First-principles data

Compound, Symmetry, System, Functional, Result
Ca2La2O5, Cmce, -, HSE06, calculated least direct gap 4.98 eV; calculated band gap with spin-orbit coupling 4.95 eV; density 5.48 g/cm³; energy above competing phases 159 meV/atom
Sc2Ag3, I4/mmm, -, r2SCAN, formation energy -0.26 eV/atom
NaP2, C2/m, -, r2SCAN, lattice thermal conductivity along a at 300 K by the Boltzmann equation in r2SCAN 1.40 W/(m K); lattice thermal conductivity along b at 300 K by the Boltzmann equation in r2SCAN 6.97 W/(m K); lattice thermal conductivity along c at 300 K by the Boltzmann equation in r2SCAN 1.61 W/(m K); free path beyond which half of the heat is carried at 300 K by the Boltzmann equation in r2SCAN 7.7 nm; mean lattice thermal conductivity with one isotope of each element at 300 K by the Boltzmann equation in r2SCAN 3.35 W/(m K); share of the heat-carrying phonons' scattering that is by four-phonon collisions at 300 K by the Boltzmann equation in r2SCAN 26.5 %
Rb2GeP2, Ibam, (1 3 0) facet, r²SCAN+rVV10, surface energy 0.31 J/m2